compound; space group; system; method; remark; E − E(nonmagnetic) per 44-atom cell [eV]
NbP; I41md; free-standing 1.84 nm thick (100) film, 11 atomic layers, in a competing spin state with moments of up to 0.33 μB that sum to 0.58 μB; RPBE on rescaled r2SCAN geometries; functionals differ widely on its moments; 0.005